clean copper (100) surface, ordered monolayer of the carboxylic acid C12H24O2 (R-COOH → RCOO* + ½ H2, R = undecyl), areal density 5.26 nm⁻², 2-molecule supercell
functional: rev-vdW-DF2
N$_{gauche}$ in the tails: 0 per cell
average number of bonds to the surface: 2.5 per molecule
mean molecule–substrate oxygen–copper bond distance: 2.03 angstrom

clean molybdenum (110) surface, ordered monolayer of the phosphonic acid C4H11O3P (R-PO(OH)2 → RPO3H* + ½ H2, R = butyl), areal density 3.58 nm⁻², 1-molecule supercell
functional: rev-vdW-DF2
N$_{gauche}$ in the tails: 0 per cell
average number of bonds to the surface: 3 per molecule
mean molecule–substrate oxygen–molybdenum bond distance: 2.24 angstrom